Relaxed structures from a DFT study of randomly placed Ge atoms on Ru sites in Ru (P63/mmc); 12.0 per 100 lattice sites

They can include metastable forms, forms that only their symmetry keeps from distorting, and reference structures, such as a clean host or a free molecule. Many lattices were held, and may come from another functional. Learned potentials proposed many of the starting structures, and made any amorphous part.

A periodic cell (23 Ge and 169 Ru atoms), relaxed in PBEsol with the lattice free:
192
Lattice="5.3652 -9.326 -8.5659 10.7301 0.0217 8.5416 -5.3961 -9.3363 8.5575" pbc="T T T"
Ge 6.645 -8.596 -5.468
Ru 5.305 -10.914 -5.367
Ru 3.989 -8.57 -5.352
Ru 6.718 -10.105 -3.284
Ge 8.12 -7.821 -3.259
Ru 2.665 -12.432 -3.214
Ru 5.364 -12.432 -3.245
Ru 4.016 -10.105 -3.21
Ru 9.379 -10.114 -3.229
Ru 2.694 -7.754 -3.209
Ru 5.41 -7.783 -3.211
Ru 4.043 -5.45 -3.181
Ru 2.653 -15.529 -1.079
Ru 1.325 -13.227 -1.077
Ru 3.999 -13.206 -1.097
Ru 6.671 -13.217 -1.134
Ru 2.667 -10.91 -1.109
Ru 5.31 -10.93 -1.131
Ru 7.978 -10.896 -1.121
Ge 10.611 -10.932 -1.068
Ru 3.947 -8.554 -1.109
Ru 1.342 -8.491 -1.075
Ru 9.354 -8.534 -1.09
Ru 2.693 -6.238 -1.074
Ru 5.358 -6.206 -1.075
Ge 1.333 -3.89 -1.086
Ru 4.054 -3.908 -1.083
Ge 6.632 -8.583 -1.011
Ru 8.057 -6.242 -1.036
Ge 12.102 -8.469 -0.913
Ru -0.048 -17.11 1.023
Ru 2.666 -17.096 1.007
Ru 6.642 -14.766 1.05
Ru 2.673 -12.481 1.04
Ru 5.297 -12.469 1.05
Ge 3.98 -10.178 0.997
Ru 14.724 -10.075 1.028
Ru 4.015 -5.446 1.038
Ru 6.697 -5.439 1.03
Ru 5.377 -3.095 1.021
Ru 1.332 -0.808 1.004
Ru 1.324 -14.816 1.063
Ru 4 -14.78 1.076
Ge 10.843 -12.608 1.07
Ge -0.016 -12.503 1.145
Ge 7.917 -12.414 1.052
Ru 12.016 -10.152 1.103
Ru 1.306 -10.116 1.075
Ru 6.646 -10.09 1.089
Ru 9.346 -10.081 1.075
Ru -0.014 -7.785 1.065
Ru 2.646 -7.78 1.062
Ru 5.332 -7.751 1.081
Ru 8.039 -7.791 1.106
Ru 10.684 -7.775 1.106
Ru 13.428 -7.736 1.108
Ru 1.344 -5.455 1.086
Ru 9.398 -5.427 1.055
Ru -0.023 -3.115 1.09
Ru 2.676 -3.101 1.079
Ru 8.037 -15.446 3.143
Ru 9.378 -13.096 3.082
Ru 5.34 -1.518 3.142
Ru 4.047 -17.898 3.164
Ru 2.662 -15.572 3.183
Ru 5.354 -15.575 3.207
Ru -0.027 -15.533 3.215
Ru 3.974 -13.2 3.152
Ru 6.687 -13.196 3.199
Ru 12.109 -13.23 3.215
Ru -0.032 -10.887 3.244
Ru 2.649 -10.908 3.213
Ru 13.444 -10.877 3.177
Ru 5.31 -10.835 3.193
Ru 7.93 -10.838 3.242
Ru 1.279 -8.57 3.21
Ru -1.349 -8.549 3.211
Ge 3.931 -8.534 3.202
Ru 6.679 -8.545 3.196
Ru 9.332 -8.476 3.208
Ru 12.082 -8.487 3.205
Ru -0.002 -6.229 3.214
Ru 2.625 -6.192 3.214
Ge 5.366 -6.201 3.202
Ru 8.062 -6.208 3.201
Ru 10.701 -6.193 3.178
Ru 13.424 -6.205 3.207
Ru -1.344 -3.875 3.223
Ru 1.356 -3.892 3.171
Ru 9.424 -3.871 3.178
Ru 3.978 -3.844 3.185
Ge 6.78 -3.78 3.181
Ru 2.699 -1.589 3.185
Ru -1.356 -13.259 3.253
Ru 1.351 -13.231 3.261
Ge 10.682 -10.773 3.27
Ge 8.095 -17.014 5.213
Ge 6.723 -0.859 5.214
Ge 4.04 -14.764 5.325
Ru 12.082 -14.744 5.334
Ge 9.419 -14.593 5.289
Ru 0.015 -12.463 5.335
Ru -2.704 -12.445 5.319
Ge 5.484 -12.428 5.336
Ru 8.078 -12.371 5.326
Ru 10.756 -12.405 5.314
Ru -1.356 -10.111 5.347
Ru 12.089 -10.061 5.303
Ru 9.314 -10.043 5.324
Ru -2.722 -7.781 5.336
Ru -0.032 -7.785 5.332
Ru 8.021 -7.756 5.343
Ru 10.723 -7.743 5.336
Ru 1.308 -5.456 5.334
Ru 6.704 -5.45 5.339
Ru -1.371 -5.449 5.347
Ru 4.013 -5.406 5.296
Ru 9.394 -5.399 5.321
Ru 12.069 -5.423 5.29
Ru 5.342 -3.133 5.311
Ru 10.724 -3.06 5.289
Ru 5.607 -17.258 5.441
Ru 1.309 -14.765 5.364
Ru 6.756 -14.756 5.353
Ru 2.679 -12.477 5.38
Ru 1.294 -10.109 5.363
Ge 3.961 -10.07 5.44
Ru 6.68 -10.082 5.354
Ru 2.647 -7.767 5.373
Ru 5.357 -7.772 5.375
Ru 2.679 -3.105 5.355
Ru 8.074 -3.134 5.365
Ru 9.346 -17.855 7.444
Ru -2.718 -10.867 7.444
Ge 10.703 -10.78 7.367
Ru 2.611 -6.201 7.434
Ge 5.34 -6.208 7.432
Ru 6.733 -3.876 7.437
Ru 5.337 -15.499 7.469
Ru 8.042 -15.474 7.548
Ru 10.677 -15.524 7.464
Ru 1.303 -13.213 7.502
Ru 4.02 -13.225 7.527
Ru 6.704 -13.207 7.529
Ru 9.371 -13.165 7.522
Ru -0.047 -10.893 7.481
Ru 2.674 -10.884 7.498
Ru 7.991 -10.853 7.505
Ru -4.073 -8.556 7.507
Ru -1.385 -8.571 7.483
Ru 1.317 -8.548 7.454
Ru 3.98 -8.519 7.523
Ru 6.714 -8.546 7.478
Ru 9.377 -8.475 7.487
Ru -0.026 -6.23 7.492
Ru 8.068 -6.214 7.475
Ru 10.682 -6.209 7.473
Ru 9.358 -3.86 7.484
Ru 3.982 -3.837 7.482
Ru 7.963 -1.511 7.452
Ru 10.689 -1.508 7.468
Ru 5.379 -10.861 7.556
Ru 6.684 -14.764 9.634
Ru 9.367 -14.786 9.632
Ru 2.664 -12.434 9.58
Ru 5.36 -12.422 9.615
Ru 8.014 -12.407 9.643
Ru -1.391 -10.106 9.606
Ru 1.305 -10.134 9.59
Ru 4.005 -10.12 9.597
Ru 9.379 -10.087 9.634
Ru -0.039 -7.754 9.591
Ru 8.03 -7.772 9.625
Ge 2.669 -7.733 9.626
Ru 4.021 -5.451 9.596
Ru 6.733 -5.503 9.634
Ru 9.386 -5.416 9.619
Ru 8.086 -3.079 9.605
Ru 6.698 -10.085 9.651
Ru 5.396 -7.745 9.657
Ru 5.335 -10.862 11.742
Ru 8.035 -10.86 11.744
Ru 2.693 -10.824 11.691
Ru 4.004 -8.561 11.721
Ru 1.301 -8.532 11.653
Ru 5.343 -6.185 11.724
Ru 6.672 -13.192 11.763
Ru 6.695 -8.536 11.761
Ru 8.031 -6.195 11.757
Ru 4.004 -10.111 13.885
Ru 6.651 -10.074 13.89
Ru 5.381 -7.767 13.884

A periodic cell (23 Ge and 169 Ru atoms), relaxed in PBEsol with the lattice free:
192
Lattice="-8.0665 9.3182 -4.2515 -2.7006 4.6767 12.8162 10.7666 9.3287 0.0015" pbc="T T T"
Ru -6.729 8.535 -3.178
Ru -5.379 10.894 -3.199
Ge -2.665 10.887 -3.168
Ru -4.018 13.224 -3.208
Ru -1.301 13.22 -3.21
Ru 2.702 15.526 -3.212
Ru -0.004 15.573 -3.221
Ru 1.375 17.842 -3.201
Ru -5.349 7.754 -1.156
Ru -6.734 10.111 -1.164
Ru -4.009 5.418 -1.12
Ru 1.35 5.445 -1.091
Ru -2.692 7.777 -1.095
Ru 0.014 7.755 -1.073
Ru -4.003 10.072 -1.109
Ru -1.307 10.104 -1.064
Ru 4.007 10.097 -1.064
Ru 6.757 10.11 -1.065
Ru 0.014 12.432 -1.059
Ru -5.329 12.454 -1.089
Ru -2.68 12.466 -1.057
Ru 1.382 14.759 -1.066
Ru 4.025 14.766 -1.079
Ge -1.338 14.861 -1.111
Ru 0.02 17.142 -1.063
Ru 2.681 17.056 -1.097
Ru -1.337 5.432 -1.026
Ru 2.692 7.771 -1.048
Ru 1.331 10.113 -1.043
Ru 2.7 12.431 -1.047
Ru 5.41 12.423 -1.036
Ru 8.055 12.416 -1.042
Ge -6.78 8.517 0.903
Ge -5.426 10.955 0.93
Ru -1.307 3.877 1.016
Ru 1.349 3.894 1.049
Ru 0.02 6.138 1.036
Ru 5.394 6.266 1.018
Ru -4.115 8.525 1.036
Ge -2.68 10.835 1.027
Ge 5.438 15.4 1.025
Ru 0.052 1.585 1.052
Ru -2.7 6.234 1.069
Ru 2.697 6.229 1.064
Ge -1.276 8.416 1.138
Ru 1.365 8.548 1.085
Ru 3.999 8.511 1.081
Ru 6.727 8.548 1.057
Ru 0.034 10.844 1.088
Ru 2.617 10.886 1.108
Ge 5.272 10.856 1.081
Ge 8.2 10.859 1.118
Ru -6.683 13.186 1.113
Ru -3.968 13.238 1.105
Ru 1.386 13.215 1.08
Ru 3.994 13.179 1.085
Ru 6.753 13.184 1.085
Ge -1.274 13.273 1.144
Ru 0.03 15.545 1.105
Ru 2.661 15.511 1.093
Ru -2.693 15.581 1.101
Ru -1.331 17.839 1.094
Ru 1.33 17.828 1.118
Ru -7.958 10.828 1.154
Ge -1.423 5.379 3.139
Ru -5.584 7.772 3.074
Ru -4.157 10.222 3.068
Ru 0.056 3.073 3.231
Ru -4.081 5.446 3.217
Ru 1.42 5.406 3.156
Ru 4.001 5.436 3.197
Ru 2.676 7.76 3.229
Ru 5.378 7.832 3.192
Ru -1.397 10.113 3.191
Ru 1.29 10.065 3.229
Ru 6.714 10.104 3.208
Ru 5.389 12.443 3.241
Ru 8.049 12.424 3.216
Ru -8.091 12.467 3.229
Ru 1.307 14.722 3.24
Ru -3.998 14.843 3.244
Ru -2.678 17.131 3.245
Ru 1.326 19.427 3.244
Ru -0.06 7.647 3.328
Ru -2.868 7.918 3.261
Ge -6.768 10.129 3.318
Ru 4.027 10.072 3.266
Ru 9.481 10.076 3.259
Ru -0.008 12.428 3.25
Ru 2.68 12.417 3.255
Ru -2.64 12.463 3.262
Ge -5.326 12.646 3.31
Ru 4.046 14.686 3.253
Ru -1.342 14.793 3.292
Ge 2.551 16.957 3.311
Ru -0.048 17.078 3.271
Ru -1.286 3.904 5.343
Ru -2.682 6.226 5.304
Ge -4.238 8.571 5.315
Ge -1.288 8.632 5.339
Ru -2.748 10.923 5.313
Ru 2.687 10.859 5.322
Ru 5.378 10.891 5.344
Ge 8.115 10.903 5.32
Ru 4.034 13.215 5.332
Ru -9.416 13.256 5.327
Ru 5.376 15.521 5.314
Ru 0 20.214 5.336
Ge 0.139 6.136 5.421
Ru 2.761 6.22 5.366
Ru 4.046 8.548 5.359
Ru 1.381 8.565 5.38
Ru -8.104 10.894 5.418
Ru -5.424 10.947 5.375
Ru 0.012 10.904 5.359
Ru -6.746 13.221 5.423
Ru -4.003 13.248 5.426
Ru -1.353 13.205 5.352
Ru 1.34 13.193 5.351
Ru 6.722 13.256 5.356
Ru -5.367 15.544 5.406
Ru -0.003 15.546 5.388
Ru 2.691 15.515 5.432
Ru -2.691 15.574 5.39
Ru -3.997 17.905 5.38
Ru -1.364 17.874 5.393
Ru 1.319 17.892 5.419
Ru 3.952 17.887 5.377
Ru -2.683 7.785 7.413
Ru -1.332 5.453 7.498
Ru 1.378 5.506 7.538
Ru -5.416 7.751 7.495
Ru 0.028 7.81 7.528
Ru 2.707 7.795 7.475
Ru -6.741 10.117 7.471
Ru -4.043 10.117 7.477
Ru -1.371 10.122 7.468
Ru 1.326 10.119 7.47
Ru 4.064 10.114 7.494
Ru 6.737 10.116 7.515
Ru -8.075 12.428 7.496
Ru -5.377 12.446 7.483
Ru -2.666 12.443 7.494
Ru -0.027 12.436 7.48
Ge 2.699 12.447 7.478
Ru 5.422 12.441 7.468
Ru 8.091 12.441 7.504
Ru -6.714 14.773 7.501
Ru -4.04 14.791 7.495
Ru -1.351 14.767 7.503
Ru 1.326 14.798 7.492
Ru 4.051 14.782 7.484
Ru 6.733 14.79 7.453
Ru -5.367 17.117 7.499
Ru -2.681 17.112 7.514
Ru -0.011 17.091 7.509
Ru 2.684 17.095 7.473
Ru -1.337 19.45 7.489
Ru 1.33 19.444 7.508
Ru -0.015 21.735 7.492
Ru -2.721 6.216 9.555
Ru -0.009 6.221 9.599
Ge -4.032 8.557 9.588
Ru -1.364 8.6 9.588
Ge 1.34 8.575 9.621
Ru -8.069 10.867 9.613
Ru -5.398 10.89 9.607
Ru -2.68 10.925 9.609
Ru -0.027 10.928 9.614
Ru 2.713 10.912 9.646
Ru 5.367 10.916 9.611
Ru -6.71 13.177 9.585
Ru -4.026 13.182 9.641
Ru -1.347 13.2 9.623
Ru 6.733 13.236 9.592
Ru 5.4 15.537 9.627
Ru -2.649 15.565 9.64
Ru -0.057 15.565 9.635
Ru -1.344 17.876 9.641
Ru 1.336 17.891 9.617
Ru 4.038 17.886 9.618
Ru 1.324 13.186 9.653
Ru 4.051 13.186 9.664
Ge 2.681 15.543 9.655
Ge -1.355 5.457 11.728
Ru -2.686 7.82 11.73
Ru 0.003 7.835 11.75
Ru 2.682 12.46 11.739
Ru 5.392 12.458 11.738
Ru 6.739 14.766 11.723
Ru 1.318 10.122 11.78
Ru 4.041 10.124 11.769

A periodic cell (23 Ge and 169 Ru atoms), relaxed in PBEsol with the lattice free:
192
Lattice="1.3289 -2.352 12.8379 -12.0678 -6.9914 0.0235 6.7188 -11.6636 -4.2694" pbc="T T T"
Ru -5.327 -17.073 -3.254
Ru 3.992 -10.059 -3.27
Ru -2.667 -17.109 -3.179
Ru -1.332 -14.823 -3.178
Ru 1.366 -14.827 -3.169
Ru -3.993 -14.728 -3.245
Ge 0.063 -12.568 -3.165
Ru 5.374 -12.434 -3.201
Ru 2.708 -12.375 -3.123
Ge 5.437 -10.883 -1.164
Ru -3.994 -17.885 -1.057
Ge -5.274 -15.439 -1.08
Ru -6.708 -13.211 -1.06
Ru -3.991 -13.157 -1.082
Ru -5.381 -10.875 -1.094
Ru -0.032 -10.881 -1.054
Ge 2.552 -10.858 -1.05
Ru -4.024 -8.513 -1.085
Ru 3.976 -8.548 -1.094
Ru 1.349 -3.883 -1.069
Ru -2.632 -15.563 -1.046
Ru 0.008 -15.548 -1.044
Ru 1.34 -13.279 -0.985
Ru -1.349 -13.212 -1.041
Ru 4.081 -13.219 -1.029
Ru -8.026 -10.87 -1.007
Ru -2.696 -10.899 -0.99
Ru -6.701 -8.551 -1.03
Ru -1.362 -8.52 -0.974
Ru 1.323 -8.491 -1.035
Ru -2.678 -6.217 -1.014
Ru 0.008 -6.153 -0.992
Ru 2.677 -6.249 -1.036
Ru -0.016 -12.429 1.034
Ru -4.04 -5.432 1.042
Ru -5.348 -17.115 1.101
Ru -2.689 -17.115 1.106
Ru -6.704 -14.849 1.098
Ru -3.997 -14.827 1.134
Ru -1.328 -14.762 1.094
Ru 1.393 -14.815 1.073
Ge -5.411 -12.515 1.082
Ru -2.648 -12.484 1.112
Ru -8.067 -12.424 1.076
Ru 2.655 -12.446 1.112
Ru -9.354 -10.089 1.084
Ru -6.682 -10.099 1.097
Ru -1.305 -10.092 1.097
Ru 1.309 -10.114 1.091
Ru 4.03 -10.105 1.05
Ge -3.981 -9.987 1.095
Ru -8.025 -7.787 1.076
Ru 2.705 -7.804 1.061
Ru -10.727 -7.748 1.091
Ru -5.384 -7.732 1.116
Ru -2.642 -7.73 1.104
Ru -0.002 -7.737 1.06
Ru -6.692 -5.452 1.086
Ru -1.33 -5.421 1.072
Ru 1.37 -5.434 1.081
Ru -2.703 -3.07 1.14
Ru 0.022 -3.095 1.073
Ge 5.328 -12.43 1.161
Ru 1.38 -3.89 3.146
Ru 0.045 -1.567 3.149
Ru -4.03 -17.942 3.178
Ru -1.34 -17.882 3.199
Ru -5.365 -15.561 3.208
Ru -2.663 -15.569 3.208
Ru 0.01 -15.566 3.197
Ru 6.68 -13.26 3.205
Ru -6.705 -13.242 3.246
Ru -4.008 -13.223 3.225
Ru -1.342 -13.235 3.245
Ge 1.294 -13.173 3.173
Ru -8.024 -10.886 3.209
Ru -2.681 -10.875 3.215
Ru 2.703 -10.896 3.218
Ru -0.013 -10.843 3.228
Ru -6.684 -8.56 3.229
Ge 1.367 -8.556 3.211
Ru 4.044 -8.595 3.187
Ru -9.382 -8.531 3.235
Ru -8.045 -6.225 3.228
Ru 0.036 -6.204 3.215
Ru 2.681 -6.203 3.189
Ge -2.692 -6.128 3.171
Ru -4.006 -3.86 3.223
Ru -1.319 -3.829 3.224
Ru 2.659 -15.578 3.261
Ru 3.979 -13.209 3.276
Ru -5.341 -10.855 3.268
Ru 5.373 -10.905 3.252
Ru -1.327 -8.57 3.266
Ru -4.002 -8.494 3.271
Ru -5.394 -6.217 3.257
Ge -2.698 -17.15 5.342
Ru -5.371 -17.112 5.35
Ru -6.7 -14.801 5.316
Ru -1.326 -14.79 5.348
Ru -2.696 -12.453 5.331
Ru 5.367 -12.473 5.335
Ru -8.054 -12.432 5.307
Ru -5.339 -12.441 5.292
Ru 4.055 -10.124 5.297
Ru -10.709 -7.784 5.334
Ru -1.337 -5.505 5.329
Ru 1.371 -5.491 5.348
Ge 0.138 -3.191 5.274
Ru -4.039 -19.517 5.367
Ru 0.029 -17.165 5.36
Ru 4.04 -14.851 5.386
Ru -4.034 -14.768 5.367
Ru 2.624 -12.548 5.363
Ru -0.03 -12.395 5.366
Ru -1.311 -10.171 5.384
Ru -9.319 -10.104 5.361
Ru -6.704 -10.121 5.378
Ru -4.01 -10.136 5.361
Ru 1.354 -10.146 5.381
Ru -8.039 -7.791 5.36
Ru -5.385 -7.769 5.387
Ru 0.036 -7.785 5.357
Ru 2.684 -7.769 5.384
Ru -6.709 -5.45 5.36
Ru -4.036 -5.424 5.403
Ru -2.7 -3.139 5.377
Ge 1.342 -14.857 5.465
Ge -2.671 -7.817 5.463
Ge -1.455 -13.263 7.449
Ge -6.699 -13.163 7.424
Ge 2.771 -10.92 7.396
Ru -4.042 -17.872 7.525
Ru -1.329 -17.916 7.527
Ru 0.043 -15.652 7.518
Ru -5.349 -15.579 7.466
Ru -2.701 -15.578 7.501
Ru -4.063 -13.245 7.505
Ru 4.002 -13.234 7.513
Ru 6.692 -13.211 7.499
Ru -8.064 -10.855 7.511
Ru -5.349 -10.859 7.514
Ru -2.672 -10.872 7.499
Ru 0.042 -10.898 7.549
Ru 5.387 -10.909 7.458
Ru -9.403 -8.588 7.494
Ru -6.708 -8.573 7.505
Ru -4.036 -8.602 7.548
Ru 1.337 -8.532 7.456
Ru 4.046 -8.497 7.488
Ru 0.036 -6.256 7.452
Ru -5.369 -6.237 7.505
Ru -2.705 -6.218 7.527
Ru 2.663 -6.229 7.502
Ge -1.398 -3.913 7.48
Ru 1.36 -3.919 7.507
Ru 2.701 -15.616 7.551
Ru 1.237 -13.277 7.589
Ru -1.325 -8.575 7.554
Ru -5.376 -17.167 9.631
Ru -3.984 -14.78 9.64
Ru -1.347 -14.761 9.631
Ru 2.611 -12.381 9.587
Ru 3.998 -10.131 9.614
Ru -8.057 -7.814 9.638
Ru -2.7 -7.84 9.64
Ru 2.697 -7.739 9.632
Ru 1.352 -5.457 9.639
Ru -0.041 -3.142 9.627
Ge -6.693 -14.838 9.713
Ru -5.372 -12.459 9.667
Ru -8.068 -12.445 9.674
Ru -2.71 -12.437 9.678
Ru -9.384 -10.129 9.663
Ru -6.718 -10.121 9.658
Ru -4.032 -10.136 9.662
Ru -1.378 -10.1 9.662
Ge 1.304 -9.958 9.723
Ru -5.384 -7.793 9.66
Ru -0.004 -7.782 9.66
Ge -1.335 -5.619 9.661
Ru -4.083 -5.494 9.654
Ge -0.105 -12.394 9.757
Ru -8.069 -10.886 11.81
Ru -9.397 -8.577 11.759
Ru -6.722 -8.582 11.785
Ru -4.031 -8.566 11.791
Ru -5.395 -6.242 11.776
Ru -2.697 -6.241 11.799
Ru 0.004 -6.208 11.849
Ru 1.366 -3.914 11.757
Ge -1.36 -3.831 11.855
